Computed values

amorphous InGaZnO4 of low density (5.53 g/cm³), O atom (neighbours Ga at 1.86 Å (which has 4 O), Zn at 2.01 Å (3 O), Zn at 2.04 Å (4 O), In at 2.56 Å (6 O); 2.45 Å from the defect) at an O vacancy (charge +2; the missing O was bonded to 2 Ga and 2 Zn; nearest metals Zn at 2.1 Å, Ga at 2.3 Å, Ga at 2.4 Å, Zn at 2.4 Å and Ga at 2.9 Å), 1 eV broadening, energy scale calibrated to ZnO's measured peak by r²SCAN with half a core hole (remark: not checked against measurements; a learned potential made the glass) → O K-edge absorption intensity at the top of peak 1 of 3 (as a cross section) 1.18 Mb, σ<sub>abs</sub> at O K-edge peak 2 of 3 0.76 Mb, σ<sub>peak</sub> (O K-edge XAS, peak 3 of 3) 0.51 Mb
amorphous phase of In-Ga-Zn-O with 3:1:1 cation stoichiometry, O atom (of a hydroxyl; neighbours Zn at 1.96 Å (which has 4 O), Zn at 2.06 Å (4 O), In at 2.22 Å (6 O); H at 0.984 Å; 0.98 Å from the defect) at interstitial H (charge +1; as a hydroxyl; nearest metals Zn at 2.4 Å, Zn at 2.4 Å, In at 2.7 Å, In at 2.9 Å and Ga at 3.0 Å), broadened by 1 eV, energy scale aligned to the experimental peak of ZnO by r²SCAN with a full core hole (remark: not checked against measurements; a learned potential made the glass) → O K-edge absorption intensity at the top of peak 1 of 3 (as a cross section) 1.07 Mb, σ<sub>abs</sub> at O K-edge peak 2 of 3 1.60 Mb, σ<sub>peak</sub> (O K-edge XAS, peak 3 of 3) 0.46 Mb
a-Ga-Zn-O (cation ratio Ga:Zn = 2:1), O atom (neighbours Ga at 1.81 Å (which has 4 O), Ga at 1.84 Å (4 O), Ga at 1.90 Å (5 O)), defect-free, melt-quenched sample 1, broadened by 1 eV, energy scale aligned to the experimental peak of ZnO by r²SCAN with a full core hole (remark: not checked against measurements; a learned potential made the glass) → O K-edge absorption intensity at the top of peak 1 of 2 (as a cross section) 1.20 Mb, σ<sub>abs</sub> at O K-edge peak 2 of 2 1.12 Mb
a-In-Zn-O (cation ratio In:Zn = 2:1), O atom (neighbours Zn at 1.98 Å (which has 4 O), In at 2.16 Å (6 O), In at 2.19 Å (6 O), In at 2.30 Å (6 O)), defect-free, melt-quenched sample 6, broadened by 1 eV, energy scale aligned to the experimental peak of ZnO by r²SCAN with a full core hole (remark: not checked against measurements; a learned potential made the glass) → O K-edge absorption intensity at the top of peak 1 of 4 (as a cross section) 1.15 Mb, σ<sub>abs</sub> at O K-edge peak 2 of 4 0.71 Mb, σ<sub>peak</sub> (O K-edge XAS, peak 3 of 4) 0.72 Mb, O K-edge absorption cross section at the 4th of 4 peaks 0.35 Mb